According to DFT-PBEsol, Co4FePt3 (space group I4/mmm) (+1% biaxial strain in the (001) plane) has a density of states at the Fermi energy of 1.143 states/eV per atom, a maximum local spin moment of 2.904 μ_B and a mean in-plane stress σ_∥ (positive = tensile) of 3.025 GPa.
According to PBE+D3(BJ), LaVS4 (space group P2/m, monoclinic) has a magnetization M of 0.3 μB/atom.
According to PET-OMAD-S (machine-learned potential), BaAl2 (space group P4/nmm, tetragonal) has a bulk elastic modulus of 33 GPa.
According to WC, CsInS2 (space group I4/mcm, tetragonal) has a formation energy per atom of -1.1 eV/atom.
According to DFT-PBE, antiperovskite Sc3InN (space group Pm-3m) (-4.5% biaxial strain in the (001) plane, other dimensions held) has a DOS within ~0.2 eV of E_F of 0.419 states/eV per atom, an energy relative to the unstrained structure of 69.00 meV/atom and a mean in-plane stress σ_∥ (positive = tensile) of -15.54 GPa.
At the MACE-MPA-0 (machine-learned potential) level, TiWSi4 (space group Cmmm, orthorhombic) shows a lowest zone-center optical phonon frequency (negative if imaginary) of 136.6 cm-1.
At the DFT-HSE06 level, a two-dimensional (2D) nanosheet of WS2 (ε_biax = -0.75% in plane) shows a calculated bandgap of 2.4 eV.
According to DFT-PBEsol, a sheet of In5GaS6 (remark: doubtful) has an electron affinity of 4.5 eV.
According to DFT-PBEsol, ZrHfGe2Si2 (space group C2, monoclinic) (uniaxial strain ε = -2.25% along [001]) has an a of 5.102 angstrom, a lattice parameter b of 8.728 angstrom, a cell parameter along the c axis of 5.057 angstrom, a crystal density of 7.915 g/cm³, a mean distance to the closest neighbouring atom of 2.643 angstrom and a shortest Si–X distance (X in the first shell) of 2.643 angstrom.
At the DFT-PBEsol level, HfVO4 (space group I-4m2, tetragonal) (F222 starting geometry) shows a DOS within ~0.2 eV of E_F of 0.553 states/eV per atom, a spin polarization around the Fermi energy of 94.30 %, a maximum local spin moment of 0.996 μ_B and a ΔE relative to I-4m2 of 0.00 meV/atom.
At the DFT-r2SCAN level, Ag2MgHgAs2S6 (space group P1, triclinic) (uniaxial strain ∥ [100]: +1.5%, transverse dimensions constant) (remark: doubtful) shows a harmonic average of the effective mass of holes over crystal directions of 1.199 m0.
At the LDA (VWN) level, Zr6NiZn (space group Pm-3) shows a DOS within ~0.2 eV of E_F of 1.297 states/eV per atom.
According to DFT-PBEsol, a sheet of GaTe (+1% uniaxial strain in its plane, at right angles to a shortest lattice vector) has a mean distance to the closest neighbouring atom of 2.552 angstrom, a thickness between the outermost atoms of 4.975 angstrom, a shortest Te–X distance (X in the first shell) of 2.666 angstrom, a longest center-to-vertex distance in the Te coordination polyhedron of 2.673 angstrom and an in-plane strain perpendicular to the loading direction of -0.198 %.
According to DFT-PBE, MnCoNi2 (space group Pmmm, orthorhombic) ((001)-plane biaxial strain: -0.8%) (remark: not the ground state) has a magnetization M of 1.5 μB/atom.
According to DFT-PBE, SnSiGe2 (space group P-4m2) (+2.4% uniaxial strain along [001]) (remark: without LO-TO splitting) has a highest phonon wavenumber at q = 0 (without LO–TO splitting) of 351 cm-1.
At the DFT-PBEsol level, LaYO3 (space group P3m1, trigonal) (uniaxial strain ∥ [11-20]: +3%, transverse dimensions constant) shows a mean distance to the closest neighbouring atom of 2.317 angstrom, a shortest La–X distance (X in the first shell) of 2.351 angstrom and a longest center-to-vertex distance in the La coordination polyhedron of 2.613 angstrom.